[HSE06-D3(BJ)//r2SCAN+rVV10] amorphous SiO2 with 4.1 OH per nm², etch step (*O)SiF3 + NH3(g) → *OH + SiF3(NH2)(g) (NH3 breaking the last Si-O back bond; once the site has reacted with 2 HF), at the Si that starts bonded to F at 1.56, F at 1.57, F at 1.57 and O at 1.60 Å, whose 1.60 Å bond breaks, 1.45 nm² cell (remark: one patch of a glass that a learned potential made; one site of one small amorphous model; the surface is metastable, as it has a lower form): lowest unoccupied energy level of the slab relative to vacuum after the reaction step and removal of any gaseous product = -1.39 eV